DFT results

r²SCAN with HSE06 band edges run on bismuth(III) arsenate (BiAsO4) in P2_1/c, point defect Sn_{Bi}, at the allowed chemical potentials that minimize its formation energy finished: defect formation energy ΔHD,q (q = +1, EF = EV) = -0.83 eV
HSE06 run on Cu6Hg3As4S12 in R3, point defect N_{S}, Wyckoff site 9b, x = 0.11, y = 0.34, z = 0.72 finished: (0/−) level relative to the valence band maximum = 0.04 eV, (0/−) level's depth below the conduction band minimum = 1.21 eV